First-principles data

Calculations on rutile GeO2 (P42/mnm) with Ta on 4.17% of the Ge sites (1.5×10²¹ cm⁻³) (periodic array of neutral dopants, at the undoped r2SCAN lattice, no spin-orbit coupling) with r2SCAN (remark: not checked against measurements; dopant states pin the Fermi level, so the carrier count is an estimate) yield an E − E_VBM of the second-lowest minority-spin Ta d level in the conduction band, band average of 5.29 eV, a lowest energy of the second-lowest minority-spin Ta-d-like band in the conduction band above the valence band maximum of 5.17 eV, an E_top of the second-lowest minority-spin Ta-d resonance in the conduction band, relative to the valence-band maximum of 5.41 eV, a fractional occupancy of the second-lowest Ta d-derived level in the conduction band, minority spin of 0.0 % and a fraction on Ta of the second-lowest minority-spin Ta d level in the conduction band of 66 %.

With transition-state theory on PBEsol, we obtain for an isolated Ir adatom on Al(111) under 3% biaxial tensile strain (remark: not checked against measurements; the adatom is metastable, as it's lower once it enters or rearranges the surface; it's partly embedded in the top layer; the prefactor is assumed, and may be tenfold off) a jump rate per path along the easiest diffusion direction at 25 °C of 3.1 s⁻¹, a jump rate per path along the easiest diffusion direction at 100 °C of 1100 s⁻¹, a jump rate per path along the easiest diffusion direction at 250 °C of 1.1e+06 s⁻¹ and a jump rate per path along the easiest diffusion direction at 400 °C of 5e+07 s⁻¹.

With LC-ωPBE-D3(BJ)/SMD//B3LYP-D4, we obtain for the aqueous cleavage of the Si-O bond of Si(C2H5)(CH3)2-OSiH3 (a cluster model of a silylated oxide or low-k film) by HF (3 further explicit waters, etchant at 1 mol/L, an alternative to the lowest path found, associative path) (remark: this method missed its lab check) a largest free energy barrier at 25 °C measured from the reactants or any preceding minimum of 114.8 kJ/mol.

Calculations on vanadium incorporated on the Si sublattice in β-trisilicon tetranitride (P63/m) (charge -1, spin 1, about Cs symmetry, nucleus: N with 2 Si at 1.69 Å and 1 V at 1.94 Å, 1.94 Å from the atom with the most spin) with r²SCAN on HSE06 geometries yield a net spin within the atom's Voronoi cell of 0.030 electrons.

With HSE06 at r²SCAN's lattice, we obtain for S incorporated on the N sublattice next to a N interstitial in 2H-aluminium nitride (q = 0, point group Cs) a bond length r(S–N) at the defect centre (72-site cell, one-point Brillouin-zone sampling) of 1.673 Å.

With rev-vdW-DF2, we obtain for outward diffusion of H at the Rh(100) surface (the most weakly bound atom of an adsorbed layer of 10.4 H atoms/nm² (6 per cell), with the others left on the surface, from its most stable site 2.15 to 4.3 Å deep to that up to 2.15 Å deep) (remark: not checked against measurements; the saddle leads to a state with another adatom moved) an overall energy barrier without zero-point correction of 0.45 eV, a ZPE(TS) − ZPE(IS) of 0.08 eV and a rate prefactor ν at 300 °C of 6.1e+12 s⁻¹.

With TASK on r²SCAN geometries, we obtain for SnO2 (P42/mnm) doped on the O site at an atomic ratio I/(I+O) of 2.08% (1.1×10²¹ cm⁻³) (dopants neutral and periodically arranged, cell fixed at undoped r2SCAN, Wyckoff site symmetry m, no SOC) (remark: not checked against measurements; another form is close in energy, and other methods may prefer it; the Fermi level is uncertain) a Fermi energy measured from the bottom of the conduction band of 1.218 eV.

Calculations on an O atom (neighbours Ga at 1.87 Å (which has 3 O), Ga at 1.88 Å (5 O), Ga at 1.98 Å (5 O); 3.06 Å from the defect) at an O vacancy (charge 0; the missing O was bonded to 3 Ga; nearest metals Ga at 1.4 Å, Ga at 1.6 Å, Ga at 2.0 Å, Zn at 3.4 Å and Ga at 3.5 Å) in amorphous GaZnO_x (Ga/Zn = 2/1) (1 eV broadening applied, energy calibrant: measured ZnO peak) with LAK with a full core hole on r²SCAN geometries (remark: such values missed their lab check; a learned potential made the glass) yield an O K-edge absorption onset at a cross section of 0.25 Mb of 531.87 eV, an E_centroid (O K-edge XAS, 528–548 eV) of 539.09 eV, an O K-edge XANES peak energy (peak 1 of 5) of 533.8 eV, a photon energy of O K-edge absorption peak 2 of 5 of 536.3 eV, a photon energy at the 3rd of 5 O K-edge absorption maxima of 538.3 eV and an O K-edge XANES peak energy (peak 4 of 5) of 540.8 eV.

With RPBE at r²SCAN's lattice, we obtain for Be incorporated on the Ga sublattice in monoclinic gallium sesquioxide (-1 charge state, 4-fold coordinated Ga site, Cs symmetry) an average distance between the defect Be atom and 3 neighboring O atoms of 1.657 Å.

With LAK on r²SCAN geometries, we obtain for an O atom (bonded to 3 In; 1.73 Å from the defect) at interstitial H (charge +1; as a hydroxyl; nearest metals Ga at 2.4 Å, In at 2.6 Å, In at 2.7 Å, In at 2.9 Å and In at 3.1 Å) in amorphous InGaO_x (In/Ga = 3/1) (remark: such values missed their lab check; a learned potential made the glass) a ¹⁷O quadrupole coupling constant (C_Q) of 3.60 MHz.

Calculations on the reaction Ge-S + NH3 → Ge-NH2 + H-S of one molecule with one Ge-S bond in amorphous GeS2 (at one 2.14 Å bond picked for a low transition state, with the attacked Ge bonded to 3 S, and the leaving S to 2 Ge at an angle of 100° to the bond) with r²SCAN on r²SCAN+rVV10 geometries (remark: the same calculation in r2SCAN+rVV10 missed its lab check on reaction energies; a learned potential made the glass; the attacked bond doesn't fully break) yield an energy change on reaction, starting from the free gas and the gas-free glass (negative when favoured) of -0.44 eV.

With DD-PBE0 on HSE06 geometries, we obtain for Al incorporated on the Zr sublattice next to La incorporated on the Zr sublattice in hafnium zirconate (Pc) (polar orthorhombic phase, Hf and Zr in alternate (001) planes, charge -1, spin 1/2, about C1 symmetry, nucleus: Hf with 7 O at 2.05 to 2.21 Å, 2.21 Å from the atom with the most spin) (remark: this charge is never the stable one; the isotropic part lacks core polarization) an isotropic component of the ¹⁷⁷Hf hyperfine tensor of -22.1 MHz and a ¹⁷⁷Hf anisotropic hyperfine parameter b (A∥ = a + 2b) of -0.65 MHz.